When Pb4Mg2Se5Te (P-3m1) (+2.4% biaxial strain in the (11-20) plane) is calculated with HSE, the volume is 28.1 Å³/atom.
When RuBi2AlO6 (R-3, No. 148) is calculated with MACE-MPA-0 (machine-learned potential), the volume is 12.1 Å³/atom.